Calculated properties

compound, symmetry, system, method, result
Sn4AgCo, "P4/mmm, tetragonal", -, GGA-PBEsol, mean density of states in a window of roughly ±0.2 eV centred on E_F 0.501 states/eV per atom; G_VRH 22.84 GPa; Hill Young's modulus E_H 62.53 GPa; second-order elastic constant C11 113.4 GPa; second-order elastic constant C12 78.15 GPa; second-order elastic constant C13 58.70 GPa
Cu2Ge3S2Se3, "R3m, rhombohedral", at 0.5 GPa, GGA-PBEsol, mean density of states in a window of roughly ±0.2 eV centred on E_F 0.460 states/eV per atom
MoV2TiN4, "P3m1, trigonal", -, GGA-PBEsol, mean density of states in a window of roughly ±0.2 eV centred on E_F 0.505 states/eV per atom; G_VRH 234.3 GPa; Hill Young's modulus E_H 572.1 GPa; second-order elastic constant C11 587.0 GPa; second-order elastic constant C12 198.7 GPa; second-order elastic constant C13 177.2 GPa
HfNi6Ga, P4/mmm, -, r²SCAN+SOC, mean density of states in a window of roughly ±0.2 eV centred on E_F 0.741 states/eV per atom